DFT results

| Compound | Symmetry | Method | Remark | E_form [eV per atom] | experiment |
|---|---|---|---|---|---|
| La2Pd3PtAgGa3 | Cm | HSE06 hybrid DFT | doubtful: it includes the strain energy of another functional's geometry | -0.88 | - |
| TaNb2Ge6 | C222 | DFT-LDA | doubtful: it includes the strain energy of another functional's geometry | -0.40 | - |
| intermetallic Ni3Cu2Ga | P-3m1 | DFT-LDA | doubtful: it includes the strain energy of another functional's geometry | -0.19 | - |
| intermetallic Fe5Pt4Ni7 | Pmmm | DFT-LDA | doubtful: it includes the strain energy of another functional's geometry | -0.10 | - |
| intermetallic La2CrAl3 | P63/mmc | DFT (PBEsol) | - | -0.26 | - |
| strontium iridium silicide Sr2Ir2Si | C2/c | DFT-LDA | doubtful: it includes the strain energy of another functional's geometry | -0.58 | - |
| NaIO3 | Pnma | r2SCAN meta-GGA | - | -1.00 | formation enthalpy = -481.79 kJ/mol (298 K) |
| Al2SeSTe | Cc | SevenNet-0 (machine-learned potential) | - | -0.86 | - |
| intermetallic RuCuZn2 | R-3m | r2SCAN meta-GGA | - | 0.00 | - |
| intermetallic Pd2CuSn | Pmmm | MACE-MPA-0 (machine-learned potential) | - | -0.35 | - |
| YB2C | Pbam | DFT (PBEsol) | - | -0.59 | - |
| Ga5InSe2S4 | Cm | MACE-MPA-0 (machine-learned potential) | doubtful: it includes the strain energy of another functional's geometry | -0.60 | - |